Computed values

crystal, symmetry, method, result
Li2MnI4, I-42m, r2SCAN+U+rVV10, electron effective mass in the ab plane 22 m0
C12H12ClN3O5, P-1, r2SCAN+rVV10, electron m* at 14° relative to [01−1] 1.2 m0; electron effective mass in a direction tilted 19 degrees from the c axis 8.1 m0
K2NaTcO4, I-4, r²SCAN, electron effective mass in the ab plane 1.7 m0; me*[001] 4.1 m0
CsRuCl6, R-3m, r2SCAN+rVV10, electron effective mass in the ab plane 36 m0
NaIn2PuI6, R3, r2SCAN+rVV10, electron effective mass in the ab plane 24 m0; me*[001] 16 m0
RbPb2CeBr8, P2/m, r2SCAN+U, effective mass of electrons in the [101] direction 8.1 m0; electron m* at 4° relative to [10−1] 42 m0
Cs2InTiCl6, Immm, r2SCAN+U+rVV10, electron effective mass along a 2.8 m0
Sr2SnSe4, P21/c, r2SCAN+rVV10, electron m* at 7° relative to [101] 0.23 m0; electron effective mass along b 0.31 m0; electron m* at 16° relative to [10−1] 0.59 m0
C6H4KNO3, P21/c, r2SCAN+rVV10, electron effective mass along b 10 m0; effective electron mass at 21° to the a direction 13 m0; electron m* at 15° relative to [101] 22 m0
ZnNiHfO4, Imma, r2SCAN+U, me*[001] 0.38 m0; electron effective mass along a 0.38 m0; electron effective mass along b 0.42 m0
Sr2BiV3O11, P-1, r²SCAN, electron effective mass along b 1.7 m0; effective electron mass at 13° to the ab-plane normal 36 m0
C8H12Br2Se, C2/c, r2SCAN+rVV10, electron effective mass along a 0.43 m0; electron effective mass along b 0.61 m0; effective electron mass along c* 14 m0
KSrUBr6, P-31c, r2SCAN+U, electron effective mass in the ab plane 12 m0
CaMn2(PO4)2, C2/c, r2SCAN+U, electron effective mass along b 0.53 m0; electron effective mass in a direction tilted 7 degrees from the c axis 0.62 m0; conduction-band effective mass 7° off the bc-plane normal 0.68 m0
CsEu2I5, P21/c, r2SCAN+rVV10, electron effective mass along b 0.96 m0; electron effective mass in a direction tilted 9 degrees from the c axis 1.3 m0; conduction-band effective mass 9° off the bc-plane normal 1.5 m0
Na5AcO4, C2/m, r²SCAN, electron effective mass along b 0.35 m0; electron effective mass in a direction tilted 17 degrees from the c axis 0.38 m0; conduction-band effective mass 17° off the bc-plane normal 0.41 m0
praseodymium orthotantalate (PrTaO4), P21/c, r²SCAN, electron effective mass in a direction tilted 5 degrees from the c axis 0.60 m0; electron effective mass along b 3.0 m0; conduction-band effective mass 5° off the bc-plane normal 3.9 m0
RbRuCl6, R-3m, r2SCAN+rVV10, electron effective mass in the ab plane 21 m0; me*[001] 27 m0
CdC7H2O6·3H2O, P1, r²SCAN, electron m* at 15° relative to [1−10] 3.2 m0; electron m* at 20° relative to [110] 10 m0; effective electron mass at 13° to the ab-plane normal 11 m0
PtSiSb, P21/c, r²SCAN, electron m* at 11° relative to [101] 0.21 m0; electron m* at 11° relative to [10−1] 0.57 m0; electron effective mass along b 0.69 m0
Li5TlO4, P42/nmc, r²SCAN, electron effective mass in the ab plane 0.56 m0; me*[001] 0.57 m0
C12H18CdN10O10P2, P-1, r2SCAN+rVV10, conduction-band effective mass 25° off the bc-plane normal 5.1 m0; me* at 15° from b 10 m0
NaTl2InCl6, P21/c, r2SCAN+rVV10, effective electron mass at 3° to the ab-plane normal 0.87 m0; electron effective mass along b 0.96 m0; effective electron mass at 3° to the a direction 1.0 m0
C8H20N2O9, C2/c, r2SCAN+rVV10, electron effective mass along b 5.8 m0; electron effective mass in a direction tilted 2 degrees from the c axis 46 m0